Calculated properties

PBEsol on r2SCAN+rVV10 geometries run on free-standing (100) slab of polar orthorhombic (Pca21) Hf0.5Zr0.5O2 with 6 cation layers, polar axis c, Hf and Zr in alternate planes, 1×2 cell, bare, doped with 2 N for O and 1 O vacancy per 51 Å² cell, dopants in the second cation layer at the face with the lower vacuum level before doping (remark: the same calculation in r2SCAN+rVV10 missed its lab check; the doped film is only metastable with the dopants in the middle) finished: dopant segregation energy ΔE_seg from the middle of the film (negative when favoured) = -0.203 eV per N